When an F atom (in C4F6; bonded to C; F-C 1.34 Å; one of 3 alike) of reacted hexafluorobutadiene (inserted into a surface Ge-Si bond) on (2×1)-reconstructed Si0.5Ge0.5(100) with each dimer atom capped by a single H (coverage 0.82 per nm²) is calculated with PBEsol ΔSCF on r²SCAN+rVV10 geometries (remark: not checked against measurements; one random arrangement of the alloy; other products may be lower), the core-level F 1s binding-energy shift (relative to F bonded to C in gaseous C4F6, a weighted mean over 6 such atoms) is -2.06 eV.
When an F atom (in ClF, which has no bond to the surface; bonded to Cl; accepting an H bond from O) of reacted ClF3 (split into ClF (with no bond to the surface) and 2 × F (on Ge)) on Ge(100)-2×1 surface saturated with H–Ge–Ge–OH dimers, all oriented the same way within a row (coverage 0.78 per nm²) is calculated with HSE06 ΔSCF on r²SCAN+rVV10 geometries (remark: not checked against measurements; other products may be lower; less sure, as electrons probably drifted into a level that the hole pulls down; a charge-transfer final state, so the main line may lie higher), the core-level F 1s binding-energy shift relative to F bonded to Cl in gaseous ClF3, a mean over 3 such atoms is -3.26 eV.
When a Se-on-S substitution adjacent to a F-on-S substitution in 2H-MoS2 (2H polytype, at the measured lattice, charge +1, atom: F with 3 Mo at 2.21 Å and 1 S at 2.80 Å, part of the defect) is calculated with HSE06 ΔSCF on r²SCAN geometries (remark: such values missed their lab check, which had only other elements), the F 1s core-level shift with respect to F_S in the -1 charge state is 2.67 eV.
When an F atom (bonded to W, and to Ta of the surface; F-W 2.10 Å, F-surface Ta 2.13 Å; one of 4 alike) of intact adsorbed WF6 on clean cubic TaN(100) in a distorted geometry (coverage 0.65 per nm²) is calculated with r²SCAN ΔSCF on r²SCAN+rVV10 geometries (remark: not checked against measurements; the thin slab distorts; the surface is metastable, as it has a lower form; a lower magnetic state wasn't used; the slab is probably too thin, so it may be 0.4 eV off; a bond of the surface opens), the ΔBE(F 1s) vs. F bonded to W in WF6(g) (adsorbate-free surface work function Φ added) is -4.80 eV, the F 1s BE shift, initial-state part (adsorbate-free surface WF added, reference: F bonded to W in gas-phase WF6) is -2.43 eV and the F 1s BE shift due to final-state effects, referenced to F bound to W in WF6 vapor (WF of the adsorbate-free surface added to the BE) is -2.37 eV.
When a Sr-on-La substitution adjacent to a F-on-O substitution in A-type La2O3 (charge 0, on the O site with 6 La at 2.73 Å, atom: F with 5 La at 2.78 to 2.83 Å, 1 Sr at 2.80 Å and 6 O at 3.06 to 3.15 Å, part of the defect) is calculated with PBEsol ΔSCF on r²SCAN geometries (remark: such values missed their lab check, which had only other elements), the F 1s core-level shift with respect to F_O in the +1 charge state is -0.15 eV.
When an F atom (bonded to Si; one of 4 alike) of intact adsorbed SiF4 on hydroxylated wurtzite ZnO(0001), with 5.6 bridging OH per nm² (coverage 0.92 per nm²) is calculated with PBEsol ΔSCF on r²SCAN+rVV10 geometries (remark: not checked against measurements; the slab has an unscreened polarization field; a bond of the surface opens), the F 1s binding energy shift relative to F bonded to Si in gas-phase SiF4 is -4.61 eV.
When a F-on-O substitution adjacent to a F-on-O substitution in bixbyite Y2O3 (charge 0, atom: F with 4 Y at 2.32 to 2.46 Å, 1 F at 2.48 Å and 4 O at 2.58 to 2.71 Å, part of the defect) is calculated with PBEsol ΔSCF on r²SCAN geometries (remark: such values missed their lab check, which had only other elements), the F 1s core-level shift with respect to F_O in the +1 charge state is -1.41 eV.
We ran r²SCAN ΔSCF on r²SCAN+rVV10 geometries on an F atom (in C5H3F6O2; bonded to C; one of 6 alike) of reacted hexafluoroacetylacetone (enol) (turned into C5H3F6O2 (with H from the slab, on Si)) on (111) face of silicon whose topmost atoms each carry a single hydrogen atom (coverage 0.87 per nm²) (remark: not checked against measurements; other products may be lower) and found that its core-level F 1s binding-energy shift relative to F bonded to C in gaseous Hhfac, a mean over 6 such atoms is -1.70 eV, its initial-state part of the F 1s shift (relative to F bonded to C in gaseous Hhfac, a mean over 6 such atoms) is -0.80 eV and its final-state (screening) part of the F 1s shift (relative to F bonded to C in gaseous Hhfac, a mean over 6 such atoms) is -0.90 eV.
When an F atom (bonded to Ta; F-Ta 1.84 Å) of intact adsorbed TaF5 on amorphous SiO2 bearing 4.1 OH groups per square nanometer (coverage 0.69 per nm²) is calculated with r²SCAN ΔSCF on r²SCAN+rVV10 geometries (remark: not checked against measurements; one small patch, and a learned potential made the glass; the surface is metastable, as it has a lower form), the core-level F 1s binding-energy shift relative to F bonded to Ta in gaseous TaF5, a mean over 5 such atoms is -1.02 eV, the initial-state contribution to the F 1s XPS shift relative to F bonded to Ta in the isolated TaF5 molecule, averaged over 5 such atoms is -0.28 eV and the final-state effect on the F 1s BE shift, referenced to F bonded to Ta in the gas-phase TaF5 molecule (average of 5 such atoms) is -0.74 eV.
We ran PBEsol ΔSCF on r²SCAN+rVV10 geometries on an F atom (in F5W; bonded to W; 1.9 Å above the adsorbate-free surface's top heavy atom; one of 2 alike) of the adsorbed product of the step WF6 → WF5* + F* on bare monoclinic HfO2(-111) (coverage 0.76 per nm²) (remark: not checked against measurements; the product may have lower forms; less sure, as electrons probably drifted into a level that the hole pulls down) and found that its F 1s binding energy shift relative to F bonded to W in gas-phase WF6 is -2.80 eV.
We ran PBEsol ΔSCF on r²SCAN+rVV10 geometries on an F atom (bonded to C, and to Ru of the surface) of intact adsorbed CF2 on (0001) face of ruthenium with 25% of its hcp hollows filled by oxygen in a 2×2 superstructure (coverage 0.99 per nm²) (remark: not checked against measurements; at best metastable, as a reacted form is lower) and found that its ΔBE(F 1s) vs. F bonded to C in CF2(g) (adsorbate-free surface work function Φ added) is -4.77 eV.
When an F atom (bonded to C; F-C 1.36 Å) of intact adsorbed hexafluorobutadiene on bare (-111) surface of monoclinic ZrO2 (coverage 0.75 per nm²) is calculated with HSE06 ΔSCF on r²SCAN+rVV10 geometries (remark: not checked against measurements; at best metastable, as a reacted form is lower), the F 1s core-level binding energy shift ΔEB referenced to F in the 1.31 Å F–C bond of the free C4F6 molecule is -3.02 eV.
We ran PBEsol ΔSCF on r²SCAN+rVV10 geometries on an F atom (bonded to Si, and to Ti of the surface; one of 2 alike) of intact adsorbed SiF2 on clean TiN(100) (coverage 0.86 per nm²) (remark: not checked against measurements) and found that its ΔBE(F 1s) vs. F bonded to Si in SiF2(g) (adsorbate-free surface work function Φ added) is -4.24 eV.
We ran PBEsol ΔSCF on r²SCAN+rVV10 geometries on an F atom (in F4W; bonded to W; one of 4 alike) of reacted WF6 (split into F4W (on N) and 2 × F (on Si)) on pristine (10-10) facet of β-phase Si3N4 (coverage 0.76 per nm²) (remark: not checked against measurements; other products may be lower; less sure, as electrons probably drifted into a level that the hole pulls down) and found that its F 1s binding energy shift relative to F bonded to W in gas-phase WF6 is -2.69 eV.
We ran r²SCAN ΔSCF on r²SCAN+rVV10 geometries on an F atom (bonded to W; one of 6 alike) of intact adsorbed WF6 on a-Si2N2O carrying 1.7 NH2, 3.4 OH and 3.4 NH groups per square nanometre (coverage 0.85 per nm²) (remark: not checked against measurements; one small patch, and a learned potential made the glass; the surface is metastable, as it has a lower form; a bond of the surface opens; less sure, as electrons probably drifted into a level that the hole pulls down) and found that its F 1s binding energy shift relative to F bonded to W in gas-phase WF6 is -3.87 eV and its final-state effect on the F 1s core-electron binding energy shift from F bonded to W in gaseous WF6 is -1.15 eV.
When an F atom (in C4F2; bonded to C; F-C 1.38 Å) of reacted hexafluorobutadiene (split into 4 × F (on Ta) and C4F2 (on Ta)) on pristine tantalum (110) substrate (coverage 0.81 per nm²) is calculated with RPBE ΔSCF on r²SCAN+rVV10 geometries (remark: not checked against measurements; other products may be lower), the EB(F 1s) plus adsorbate-free surface work function, minus EB of F bonded to C in gaseous C4F6 (F–C 1.31 Å) is -4.65 eV.
We ran r²SCAN ΔSCF on r²SCAN+rVV10 geometries on an F atom (bonded to C; one of 6 alike) of intact adsorbed hexafluoroacetylacetone (enol) on pristine palladium (111) substrate (coverage 0.95 per nm²) (remark: not checked against measurements) and found that its core-level F 1s binding-energy shift (relative to F bonded to C in gaseous Hhfac, a mean over 6 such atoms, after adding the adsorbate-free surface's work function) is -2.14 eV, its initial-state part of the F 1s shift (relative to F bonded to C in gaseous Hhfac, a mean over 6 such atoms, after adding the adsorbate-free surface's work function) is -0.09 eV and its final-state (screening) part of the F 1s shift (relative to F bonded to C in gaseous Hhfac, a mean over 6 such atoms, after adding the adsorbate-free surface's work function) is -2.05 eV.
We ran RPBE ΔSCF on r²SCAN+rVV10 geometries on an F atom (bonded to 2 W of the surface; one of 2 alike) of reacted CF3 (split into CF (on W) and 2 × F (on W)) on pristine tungsten (110) substrate (coverage 0.88 per nm²) (remark: not checked against measurements; other products may be lower) and found that its ΔBE(F 1s) vs. F bonded to H in HF(g) (adsorbate-free surface work function Φ added) is -5.18 eV.
When an F atom (bonded to C, and to Mo of the surface; one of 2 alike) of intact adsorbed CF2 on pristine molybdenum (110) substrate (coverage 0.89 per nm²) is calculated with RPBE ΔSCF on r²SCAN+rVV10 geometries (remark: not checked against measurements; at best metastable, as a reacted form is lower), the ΔBE(F 1s) vs. F bonded to C in CF2(g) (adsorbate-free surface work function Φ added) is -4.89 eV.
When a Sc-on-Hf substitution adjacent to a F-on-O substitution in ordered Hf0.5Zr0.5O2 (space group Pc) (polar orthorhombic phase, Hf and Zr in alternate (001) planes, charge 0, on the O site with 2 Hf at 2.04 to 2.13 Å and 1 Zr at 2.17 Å, atom: F with 1 Sc at 2.15 Å, 1 Hf at 2.25 Å, 1 Zr at 2.28 Å and 4 O at 2.49 to 2.76 Å, part of the defect) is calculated with HSE06 ΔSCF on r²SCAN geometries (remark: such values missed their lab check, which had only other elements), the F 1s core-level shift with respect to F_O in the +1 charge state is -0.48 eV.
We ran HSE06 ΔSCF on r²SCAN+rVV10 geometries on an F atom (bonded to 3 Ti of the surface) of reacted MoF6 (split into F4MoO (with O from the slab, on O and Ti) and 2 × F (on Ti)) on bare (110)-oriented surface of rutile-structured TiO2 (coverage 0.87 per nm²) (remark: not checked against measurements; other products may be lower) and found that its F 1s binding energy shift relative to F bonded to Mo in gas-phase MoF6 is -1.73 eV.
When an interstitial F atom adjacent to a Zn-on-Ga substitution in alpha-GaN (charge 0, atom: F with 1 N at 1.53 Å and 1 Zn at 1.94 Å, part of the defect) is calculated with HSE06 ΔSCF on r²SCAN geometries (remark: such values missed their lab check, which had only other elements), the F 1s core-level shift with respect to F_N in the +2 charge state is -0.83 eV.
When an F atom (bonded to Ti, and to Al of the surface; one of 3 alike) of intact adsorbed TiF4 on Al2O3(0001) (α phase, clean surface) (coverage 0.73 per nm²) is calculated with PBEsol ΔSCF on r²SCAN+rVV10 geometries (remark: not checked against measurements; partly dissociated, with a bond stretched by over 18%), the F 1s binding energy shift relative to F bonded to Ti in gas-phase TiF4 is -1.67 eV.
When an F atom (in F4W; bonded to W; one of 2 alike) of the adsorbed product of the step WF5* → WF4* + F* (earlier: WF6 dissociates at its bond to F) on pristine cobalt (0001) substrate (coverage 1.19 per nm²) is calculated with r²SCAN ΔSCF on r²SCAN+rVV10 geometries (remark: not checked against measurements; the product may have lower forms), the ΔBE(F 1s) vs. F bonded to W in WF6(g) (adsorbate-free surface work function Φ added) is -3.85 eV, the F 1s BE shift, initial-state part (adsorbate-free surface WF added, reference: F bonded to W in gas-phase WF6) is -0.96 eV and the F 1s BE shift due to final-state effects, referenced to F bound to W in WF6 vapor (WF of the adsorbate-free surface added to the BE) is -2.89 eV.